{"compound": "HfWN2", "space_group": "P-6m2", "system": "(11-20) surface, 5.5 Å film", "method": "DFT (LDA)", "density of electronic states g(E) within roughly 0.2 eV on either side of the Fermi level [states/eV per atom]": 0.206}